Computed values

r²SCAN+U run on K4Ni3O6 (space group P1) finished: total magnetic moment per atom = 0.00 Bohr magnetons per atom
r²SCAN+rVV10 run on MnPS₃ (space group P3̄1m) finished: total magnetic moment per atom = 0.00 Bohr magnetons per atom
r²SCAN+U+rVV10 run on InVI₄ (space group C2/m) finished: total magnetic moment per atom = 0.38 Bohr magnetons per atom
r²SCAN run on ThCr2Si2-type BaCo2As2 (space group I4/mmm) finished: total magnetic moment per atom = 0.00 Bohr magnetons per atom